Simulation summary

At the revTPSS level, AlIn3O6 (R-3) (R3 order with 12% unlike pairs) (remark: doubtful: it includes the strain energy of another functional's geometry) shows a ΔE relative to the R3 ordered structure (50% unlike pairs) of 26.24 meV per atom.
At the LAK level, rhombohedral BiSc₃O₆ (R3̄) (R3 order with 12% unlike pairs) (remark: doubtful: it includes the strain energy of another functional's geometry) shows a ΔE relative to the R3 ordered structure (50% unlike pairs) of 18.87 meV per atom.